Computed values

compound & space group & system & method & remark & result & experiment \\
\hline
linzhiite (FeSi2) & - & Re substitutional on Si, 1 out of 16 & mBEEF & - & substitution energy 1.98 eV & - \\
tetragonal Ca4BiTe2Br & I4/mmm & I substitutional on Te, 1 out of 10 & r²SCAN & - & lattice constant a 6.336 Å; lattice parameter c 12.85 Å; average bond length at the dopant site (6 nearest neighbors) 3.309 Å; atomic volume change ΔΩ/Ω_0 -0.187 % & - \\
Hf4Ir3Cu & Pmm2 & neutral Ir vacancy (site 1 of 3), 32-atom cell & TM & - & electronic density of states near the Fermi level (within about 0.4 eV) 0.655 states/eV per atom & - \\
orthorhombic perovskite YScO3 & - & Fe substitutional on Sc, 25% Fe-doped & HSEsol & - & calculated largest gap near E_F 3.615 eV; calculated energy gap between occupied and unoccupied states 3.615 eV; M_tot per cell 5 Bohr magnetons; maximum atom-resolved spin moment 4.145 Bohr magnetons & YScO3 (phase not stated): band gap = 5.8 eV (film, co-sputtered on Ge) \\
CuNb2O6 & P-1 & - & PBEsol & not the ground state & maximum atom-resolved spin moment 0.606 Bohr magnetons & - \\
monoclinic TaMo4S10 & Cm & sheet, 2 layers thick & HSE06+D3(BJ) & - & calculated band gap 0.00 eV & - \\
orthorhombic CaLaCuSSe2 & Cmcm & neutral S vacancy, 36-atom cell, chemical potentials of the pure elements & MACE-MPA-0 (machine-learned potential) & - & defect formation energy 4.08 eV & - \\
monoclinic Ba4Zn2PNAs2 & Pm & - & PBEsol & - & mean shortest distance from N to any other atom 1.912 Å; mean shortest distance from P to any other atom 2.274 Å & - \\